Computed values

| Compound | System | Method | Remark | Free-surface segregation energy, ΔE_seg^FS, relative to substitutional solute in bulk Cu, with the solute where cleavage leaves it (negative = segregation favored) [eV] |
|---|---|---|---|---|
| Ti at the [-111] Σ13 (431) symmetric tilt grain boundary in fcc Cu | one solute atom per 0.98 nm² | r2SCAN | not checked against measurements | 0.09 |